DFT results

formula & space group & case & method & result & observed \\
\hline
tetragonal Cd$_{3}$ZnSe$_{4}$ & I$\bar{4}$2m & - & WC & computed minimum direct band gap 0.584 eV & - \\
cubic TiMnRhSn & F$\bar{4}$3m & - & HSE12 & computed minimum direct band gap 1.822 eV; harmonic mean of the directional hole effective masses 0.404 m_e & - \\
cubic Cs$_{3}$KAu$_{4}$ & Pm$\bar{3}$m & - & B3PW91 & computed minimum direct band gap 2.691 eV & - \\
BaSrLuAsO6 & F-43m & - & MS-B86bl & computed minimum direct band gap 3.354 eV & - \\
rhombohedral Ca$_{2}$ScBiO$_{6}$ & R$\bar{3}$ & - & r²SCAN & computed minimum direct band gap 3.035 eV & - \\
wurtzite magnesium selenide & - & - & GW (G₀W₀@r2SCAN) & computed minimum direct band gap 4.488 eV & MgSe (zincblende, F-43m): band gap = 4.0 eV \\
rhombohedral MgHgS$_{2}$ & R3m & at p = 2 GPa & HSE & computed minimum direct band gap 1.732 eV & - \\
rhombohedral ZnSe (zinc monoselenide) & R3m & - & PBEsol+U & computed minimum direct band gap 1.345 eV & ZnSe (F-43m): band gap = 2.8 eV (bulk) \\
cubic TiNH & F$\bar{4}$3m & +4.5% [001]/[110] shear strain & TPSS & computed minimum direct band gap 0.791 eV & - \\
1:2 ordered perovskite barium calcium tantalate & - & +3% [1$\bar{1}$00]/[11$\bar{2}$0] shear strain & DSH & computed minimum direct band gap 6.287 eV & - \\
Cd2PbS2Se & P1 & on the lattice of Cd2HgS2Se & r²SCAN & computed minimum direct band gap 1.431 eV & - \\
cuprite dicopper oxide & - & - & PBE0 & computed minimum direct band gap 2.837 eV & band gap = 2.2 eV (0 K) \\